thallium formate (TlHCO2) in Pnna, thallium vacancy by r²SCAN with HSE06 band edges => transition level above valence band (+1/-1) 1.77 eV, transition level below conduction band (+1/-1) 2.64 eV